DFT results

With PBEsol on HSE06 geometries, we obtain for the niobium–vacancy complex (Nb<sub>Zr</sub>–V<sub>O</sub>) in monoclinic zirconium dioxide [P2<sub>1</sub>/c] (charge +2, spin 1/2, on the O site with 3 Zr at a mean 2.09 Å, about C1 symmetry, nucleus: O with 2 Zr at 2.04 to 2.15 Å and 1 Nb at 2.10 Å, 2.1 Å from the atom with the most spin) a ¹⁷O isotropic hyperfine coupling constant of 3.12 MHz, a uniaxial hyperfine constant b of the oxygen-17 nucleus (A∥ = a + 2b) of -3.39 MHz, an eQV_zz/h at the ¹⁷O nucleus of 1.90 MHz and a site spin magnetisation (Voronoi-cell integration) of 0.045 electrons.
With PBEsol on HSE06 geometries, we obtain for the calcium–hydrogen complex (Ca<sub>Al</sub>–H<sub>i</sub>) in corundum (aluminum oxide) (charge +1, spin 1/2, about C1 symmetry, nucleus: O with 4 Al at 1.87 to 2.24 Å and 1 O at 2.10 Å, with the most spin) a ¹⁷O isotropic hyperfine coupling constant of -38.1 MHz, a uniaxial hyperfine constant b of the oxygen-17 nucleus (A∥ = a + 2b) of -71.7 MHz, an eQV_zz/h at the ¹⁷O nucleus of -6.72 MHz and a site spin magnetisation (Voronoi-cell integration) of 0.445 electrons.
Calculations on a palladium dopant on a hafnium site (Pd<sub>Hf</sub>) in monoclinic hafnia (charge -1, spin 1/2, about C1 symmetry, nucleus: O with 3 Hf at 2.07 to 2.18 Å and 1 Pd at 2.24 Å, 2.24 Å from the atom with the most spin) with PBEsol on HSE06 geometries yield a ¹⁷O isotropic hyperfine coupling constant of -67.3 MHz, a uniaxial hyperfine constant b of the oxygen-17 nucleus (A∥ = a + 2b) of -16.5 MHz, an eQV_zz/h at the ¹⁷O nucleus of -2.36 MHz and a site spin magnetisation (Voronoi-cell integration) of 0.112 electrons.
Calculations on the scandium–titanium complex (Sc<sub>Mg</sub>–Ti<sub>Mg</sub>) in magnesia (MgO) (charge +1, spin 1, about C2v symmetry, nucleus: O with 6 Mg at 2.08 to 2.11 Å, 4.7 Å from the atom with the most spin, mean of 2 alike) with DD-PBE0 on HSE06 geometries yield a ¹⁷O isotropic hyperfine coupling constant of -0.40 MHz, a uniaxial hyperfine constant b of the oxygen-17 nucleus (A∥ = a + 2b) of -0.14 MHz, an eQV_zz/h at the ¹⁷O nucleus of 0.19 MHz and a site spin magnetisation (Voronoi-cell integration) of 0.001 electrons.
Calculations on the magnesium–tantalum complex (Mg<sub>Hf</sub>–Ta<sub>Hf</sub>) in HZO (HfZrO<sub>4</sub>) [Pc] (polar orthorhombic phase, Hf and Zr in alternate (001) planes, charge -2, spin 1/2, about C1 symmetry, nucleus: O with 1 Ta at 2.05 Å, 1 Zr at 2.13 Å and 1 Hf at 2.16 Å, 2.05 Å from the atom with the most spin) with r2SCAN on HSE06 geometries (remark: in a test radical the isotropic part was over 25% off the all-electron value) yield a ¹⁷O isotropic hyperfine coupling constant of 0.08 MHz and a uniaxial hyperfine constant b of the oxygen-17 nucleus (A∥ = a + 2b) of -2.78 MHz.
With DFT-HSE06, we obtain for a lanthanum dopant on a hafnium site (La<sub>Hf</sub>) in hafnon (hafnium orthosilicate) (charge +1, spin 1, about C1 symmetry, nucleus: O with 1 Si at 1.60 Å, 1 Hf at 2.12 Å and 1 La at 2.44 Å, 2.42 Å from the atom with the most spin) (remark: the defect's images may have set the spin's place) a ¹⁷O isotropic hyperfine coupling constant of -2.52 MHz, a uniaxial hyperfine constant b of the oxygen-17 nucleus (A∥ = a + 2b) of -7.56 MHz, an eQV_zz/h at the ¹⁷O nucleus of 3.55 MHz, an asymmetry parameter of the electric-field-gradient (EFG) tensor of 0.59, a site spin magnetisation (Voronoi-cell integration) of 0.083 electrons and a N<sub>s</sub>↑ − N<sub>s</sub>↓ in the atom's PAW sphere of 0.001 electrons.
With DFT-HSE06, we obtain for the aluminum–aluminum complex (Al<sub>Ge</sub>–Al<sub>Ge</sub>) in rutile germania (charge -1, spin 1/2, about Cs symmetry, nucleus: O with 2 Ge at 1.85 to 1.88 Å and 1 Al at 1.88 Å, 2.65 Å from the atom with the most spin, mean of 2 alike) a ¹⁷O isotropic hyperfine coupling constant of -3.10 MHz, a uniaxial hyperfine constant b of the oxygen-17 nucleus (A∥ = a + 2b) of -4.40 MHz, an eQV_zz/h at the ¹⁷O nucleus of 6.34 MHz, an asymmetry parameter of the electric-field-gradient (EFG) tensor of 0.73, a site spin magnetisation (Voronoi-cell integration) of 0.022 electrons and a N<sub>s</sub>↑ − N<sub>s</sub>↓ in the atom's PAW sphere of 0.001 electrons.
Calculations on the carbon–tin complex (C<sub>O</sub>–Sn<sub>Ga</sub>) in monoclinic gallium(III) oxide (charge 0, spin 1/2, on the Ga site with 6 O at a mean 2.00 Å and the O site with 3 Ga at a mean 1.87 Å, about Cs symmetry, nucleus: O with 4 Ga at 1.89 to 2.09 Å, 2.98 Å from the atom with the most spin, mean of 2 alike) with DFT-HSE06 (remark: this charge is never the stable one) yield a ¹⁷O isotropic hyperfine coupling constant of -4.34 MHz, a uniaxial hyperfine constant b of the oxygen-17 nucleus (A∥ = a + 2b) of -1.40 MHz, an eQV_zz/h at the ¹⁷O nucleus of -1.64 MHz, an asymmetry parameter of the electric-field-gradient (EFG) tensor of 0.46, a site spin magnetisation (Voronoi-cell integration) of 0.007 electrons and a N<sub>s</sub>↑ − N<sub>s</sub>↓ in the atom's PAW sphere of 0.001 electrons.
Calculations on Pt on Ti's site in rutile TiO2 [P42/mnm] (charge -1, spin 1/2, about D2h symmetry, nucleus: O with 2 Ti at 1.87 to 1.88 Å and 1 Pt at 2.08 Å, 2.08 Å from the atom with the most spin, mean of 2 alike) with DFT-HSE06 yield a ¹⁷O isotropic hyperfine coupling constant of -91.8 MHz, a uniaxial hyperfine constant b of the oxygen-17 nucleus (A∥ = a + 2b) of -2.20 MHz, an eQV_zz/h at the ¹⁷O nucleus of -4.81 MHz, an asymmetry parameter of the electric-field-gradient (EFG) tensor of 0.30, a site spin magnetisation (Voronoi-cell integration) of 0.040 electrons and a N<sub>s</sub>↑ − N<sub>s</sub>↓ in the atom's PAW sphere of 0.010 electrons.